Relaxed structures from a DFT study of one impact of a neutral 25 eV Kr atom on a rearranged form of amorphous SiO2 with F; incident along the normal, aimed at a point 0.1 Å from the highest Si atom, on a line that passes 0.89 Å from F 0.8 Å above the top and 0.10 Å from Si 0.4 Å below the top

They can include metastable forms, forms that only their symmetry keeps from distorting, and reference structures, such as a clean host or a free molecule. Many lattices were held, and may come from another functional. Learned potentials proposed many of the starting structures, and made any amorphous part.

A slab after an impact (12 F, 12 H, 108 O and 58 Si atoms), relaxed in r2SCAN with the first 38 atoms held:
190
Lattice="11.8639 12.0409 0 -12.2324 12.0409 0 0 0 24.7" pbc="T T F"
H -5.553 8.504 2
H 6.495 8.504 2
H 1.397 2.37 2.221
H -0.609 11.547 2.235
H 1.212 14.411 2.221
H -6.341 16.294 2.189
H 5.707 16.294 2.189
H -0.793 23.588 2.235
O 0.269 11.59 2.618
O 0.085 23.631 2.618
O 0.771 2.226 2.933
O 0.587 14.267 2.933
O -4.071 15.686 3.092
O 7.977 15.686 3.092
H -1.415 4.226 3.212
H -1.599 16.267 3.212
Si -5.477 8.685 3.449
Si 6.571 8.685 3.449
Si -5.627 15.999 3.436
Si 6.421 15.999 3.436
O -4.856 10.182 3.744
O 7.192 10.182 3.744
Si -11.461 12.805 3.654
Si 0.587 12.805 3.654
H 2.94 4.14 3.884
H 2.756 16.181 3.884
Si -2.604 3.98 4.027
Si -2.789 16.021 4.027
O -4.499 7.546 4.092
O -6.972 8.57 4.086
O 5.076 8.57 4.086
O -6.291 14.709 4.147
O 5.757 14.709 4.147
O -4.683 19.587 4.092
O -9.996 12.446 4.21
O 2.052 12.446 4.21
O -5.744 17.223 4.481
O 6.304 17.223 4.481
O 8.975 12.067 4.511
O -3.122 12.199 4.576
O -3.095 17.451 4.7
O -0.352 0.855 4.82
O -2.957 5.377 4.814
O -0.532 12.861 4.816
O -2.356 2.624 4.877
O -2.428 14.723 4.895
Si -4.5 18.209 4.93
Si -4.373 6.184 4.977
O -8.221 10.67 5.014
Si 7.943 10.904 5.016
Si -4.152 10.999 5.02
Si 9.971 13.152 5.212
Si 2.828 4.195 5.326
O 3.797 10.663 5.278
Si -2.04 13.21 5.283
Si 2.543 16.32 5.29
Si 4.326 9.147 5.436
Si -7.802 9.167 5.35
Si -9.034 11.995 5.417
Si 2.994 12.083 5.493
O -7.978 13.18 5.51
O 4.138 13.222 5.637
Si -7.054 14.481 5.572
Si 4.951 14.617 5.574
O 2.221 17.866 5.589
O 2.672 20.42 5.665
O 1.578 3.285 5.841
O 2.985 8.268 5.838
O 2.533 5.705 5.884
O 8.842 9.891 5.935
O -3.228 9.971 5.904
O 1.376 15.391 5.938
O -8.004 15.761 5.927
O 3.971 15.858 5.891
O 6.802 11.559 6.003
O -5.24 11.66 6.038
O -4.327 18.633 6.444
O -4.546 6.449 6.552
Si 2.46 19.101 6.583
O 5.362 8.882 6.7
O -6.844 9.018 6.67
Si 2.85 6.971 6.78
O -9.893 11.744 6.783
O 9.894 13.097 6.845
O -6.088 14.222 6.794
O 5.978 14.759 6.804
O 2.087 12.007 6.851
O -1.991 13.235 6.922
O -0.742 3.355 7.085
O -3.541 15.4 7.243
Si 0.84 3.102 7.255
O -0.894 15.613 7.25
F -5.6 16.494 7.305
O 8.494 15.321 7.44
Si 0.7 15.463 7.421
Si -3.096 9.89 7.527
O 3.825 18.877 7.462
Si 9.003 9.758 7.558
Si 6.742 11.644 7.634
O 1.189 19.249 7.588
Si -1.977 2.473 7.659
Si -5.21 11.959 7.673
Si -2.176 14.699 7.687
Si -5.042 15.01 7.808
O 1.529 7.031 7.893
O 4.055 6.97 7.856
O -3.207 8.318 7.886
Si 7.103 14.63 7.911
O 1.14 1.723 7.979
Si -4.24 7.094 7.994
Si -7.074 8.051 7.966
Si -4.098 18.907 7.989
O -1.84 22.455 8.05
Si 5.366 7.946 8.055
O -1.641 10.374 8.07
O 7.4 13.043 8.111
O -3.232 20.279 8.057
O 1.369 4.308 8.247
O 7.698 10.482 8.233
O -4.292 10.707 8.236
O 5.221 11.592 8.231
Si -10.335 12.346 8.222
O -4.534 13.306 8.237
O 1.102 14.116 8.215
O -6.728 11.733 8.261
Si 1.632 12.598 8.308
O 1.3 16.723 8.262
O 6.613 7.06 8.476
O -5.675 7.534 8.591
Si 0.76 5.642 8.807
O -0.822 5.841 8.85
Si 0.869 18.194 8.791
O -3.483 6.063 9.01
O -11.425 11.408 8.968
O 0.433 11.72 8.999
O -3.309 17.912 8.986
O -7.852 8.858 9.113
O -0.7 18.225 9.134
O -1.768 2.279 9.246
O -9.046 12.629 9.15
O 2.985 12.623 9.227
O -2.129 14.721 9.307
O 5.27 8.881 9.365
Si -1.074 11.188 9.36
O 6.675 15.176 9.38
O -5.392 15.363 9.387
Si -1.026 22.889 9.384
Si 1.665 7.74 9.514
O 0.277 8.495 9.49
Si 4.46 12.08 9.602
Si -7.539 12.177 9.596
Si -2.111 6.178 9.838
O -2.122 12.272 9.857
O 2.815 8.68 9.978
Si -2.059 18.12 9.992
O 1.502 6.234 10.138
O 1.728 18.61 10.102
O 10.283 11.903 10.21
O 5.431 13.096 10.4
O -6.722 13.298 10.406
O -0.78 21.626 10.356
Si 4.24 9.264 10.512
Si 9.71 13.378 10.508
Si -2.547 13.691 10.477
O -1.928 7.614 10.575
Si -7.945 9.369 10.635
O 4.205 10.849 10.639
O -7.771 10.959 10.647
Si 6.66 14.13 10.634
Si -5.514 14.36 10.633
O -1.11 10.206 10.692
Si -0.725 8.672 10.763
O 8.116 13.42 10.814
O -2.21 19.449 10.913
F -2.093 5.098 10.979
O -4.077 13.675 10.989
F -1.984 16.899 10.984
O 2.493 20.924 11.212
Si 1.721 19.524 11.438
F -6.829 8.725 11.546
Si -1.147 20.531 11.479
F -1.644 14.029 11.732
F -1.393 1.927 11.758
F 4.493 8.598 11.908
F -5.958 15.198 11.903
O 0.219 19.806 11.946
F 6.362 14.928 11.953
F 0.125 8.323 12.056
F 2.459 18.739 12.58
F -1.782 21.224 12.742
